When BaSr3Sn4O12 (P-42m) is calculated with r²SCAN (remark: doubtful: it includes the strain energy of another functional's geometry), the formation energy is -2.46 eV per atom.